Simulation summary

crystal; symmetry; case; theory; remark; result
diamond cubic Si; -; defect pair of C at an interstitial site and H at an interstitial site, charge +1, Cs symmetry, local vibrational mode: the 5th highest of 7; DFT-r2SCAN; -; "isotope shift of the harmonic wavenumber (D in place of the defect's H) -38.9 cm-1; harmonic H/D wavenumber ratio (D in place of the defect's H) 1.056; isotope shift of the harmonic wavenumber (¹³C in place of ¹²C at the defect's C) -21.4 cm-1"
HfO2; Pca21; vacancy of Hf next to interstitial H, charge -3, C1 symmetry, local vibrational mode: the highest of 2, mainly a stretch of O-H; DFT-r2SCAN; -; "isotope shift of the harmonic wavenumber (D in place of the defect's H) -1007.4 cm-1; harmonic H/D wavenumber ratio (D in place of the defect's H) 1.374; isotope shift of the harmonic wavenumber (¹⁸O in place of ¹⁶O at an O 0.97 Å from the defect's H) -12.0 cm-1"
4H-SiC; P63mc; interstitial H next to interstitial O, 4H polytype, charge +1, Cs symmetry, local vibrational mode: the 6th highest of 7, in a phonon gap; DFT-r2SCAN; its lab check passed, but had no case like this; "isotope shift of the harmonic wavenumber (D in place of the defect's H) -19.2 cm-1; harmonic H/D wavenumber ratio (D in place of the defect's H) 1.027; isotope shift of the harmonic wavenumber (¹⁸O in place of ¹⁶O at the defect's O) -19.4 cm-1"